monoclinic C<sub>9</sub>H<sub>10</sub>BrNO [Cc, #9]
functional: r²SCAN+rVV10
principal EFG component V<sub>zz</sub> at the O site: 15.9 ×10²¹ V/m²
EFG asymmetry (O): 0.92
modulus of the oxygen nuclear quadrupole coupling e²Qq/h: 9.82 MHz
highest nuclear quadrupole resonance frequency of oxygen: 2.63 MHz
principal EFG component V<sub>zz</sub> at the N site: -8.06 ×10²¹ V/m²
EFG asymmetry (N): 0.24

monoclinic Y<sub>2</sub>ScZrAs<sub>4</sub> [P2/m, #10]
functional: DFT-r2SCAN
bulk modulus K: 95 GPa